First-principles data

## Al(SH)S (space group Cmc2_1)
r²SCAN+rVV10 results
mean Bader basin volume (Al): 4.6 Å³
mean Bader basin volume (H): 7.0 Å³
mean Bader basin volume (S): 28.2 Å³

## Sr4Th3ZrN8 (space group R-3m)
r2SCAN meta-GGA results
electrons per atom (filled shells, Th 6d): 1.8
band centre from the valence band top (filled shells, Th 6d): -2.26 eV
electrons per atom (filled shells, Th 5f): 0.7
band centre from the valence band top (filled shells, Th 5f): -1.40 eV
electrons per atom (filled shells, Zr 4d): 2.1
band centre from the valence band top (filled shells, Zr 4d): -2.17 eV